First-principles data

## Al (space group Cmcm)
MS1 results
electronic DOS in a window of about ±0.2 eV centered on the Fermi energy: 0.360 states/eV per atom
average electron speed at the Fermi level: 13.19 10⁵ m/s

## orthorhombic BeSiN2 (space group Pna21, #33), biaxially strained by +0.8% in the (001) plane
r²SCAN results
maximum first-shell bond length around beryllium: 1.795 Å
out-of-plane strain ε⊥ for the (001) orientation: -0.232 %

## LiAl3As2Se2 (space group P-4m2, #115)
GGA-PBEsol results
formation energy from the elements: -0.7 eV/atom

## LaZnPO (space group R-3m, #166), uniaxially strained by -4.5% along [11-20], zero transverse strain
r²SCAN results
min. optical phonon freq. at Γ (imag. as negative): 73.28 cm-1